DFT results

Calculations on Hf$_7$Sr$_8$GeN$_{16}$ [C2/m] (no spin) with r2SCANh yield a volume of 14 Å³/atom. Calculations on SrTe2 [I4/mcm] with rev-vdW-DF2 yield a volume of 34 Å³/atom.